Simulation summary

formula  space group  case  functional  remark  result
Ir2Si  Pnma  Al-for-Si substitution, 1/8 substitution  r2SCAN+SOC  doubtful: it includes the strain energy of another functional's geometry  substitution energy -0.33 eV
As4S3O  P1  -  rVV10  -  cell volume per atom 22.7 Å³ per atom
Sc10Bi3Sb5Te2  Amm2  -  DFT-r2SCAN  -  theoretical density 6.192 g cm⁻³; mean nearest-neighbour distance 2.939 Å; length of lattice vector a 5.926 Å; lattice parameter b 5.926 Å; c lattice constant 29.64 Å; average distance between Bi and its 6 nearest neighbours 2.970 Å
RhNi4  I4/m  (110) surface, 4.0 Å film  PBEsol+SOC  -  surface energy σ 2.75 J/m2
Ga13Pb2Al10N25  P1  long dopant–dopant distance  DFT-r2SCAN  doubtful: the cell isn't fully relaxed  energy change ΔE on forming the pair from isolated defects -0.180 eV
(11-20) ordered Li3As0.5Sb0.5 surface  P-6m2  thickness t = 11.2 Å  rVV10  doubtful: it includes the strain energy of another functional's geometry  surface energy σ 0.66 J/m2
ordered Ta0.5Nb0.5C  R3m  -  SCAN  -  density of states within about 0.4 eV of the Fermi energy 0.121 states/eV per atom
(100) CaCl2-type PtO2 surface  -  thickness t = 11.2 Å  SevenNet-l3i5 (machine-learned potential)  -  surface energy σ 1.34 J/m2